PBEsol run on Cu3Ni3Sn2 (Fmmm, No. 69), +1.5% biaxial strain in the (100) plane finished: electronic DOS in a window of about ±0.2 eV centered on the Fermi energy = 0.576 states/eV per atom, average in-plane stress (tensile positive) = 1.820 GPa
PBEsol run on Sc5Ir (C2/m, No. 12) finished: electronic DOS in a window of about ±0.2 eV centered on the Fermi energy = 1.267 states/eV per atom, GH = 37.97 GPa, VRH Young's modulus = 96.24 GPa, polycrystalline Poisson's ratio ν (Hill average) = 0.267, longitudinal sound velocity vl (polycrystalline) = 4.694 km s⁻¹, transverse wave speed cT in a polycrystalline solid = 2.645 km s⁻¹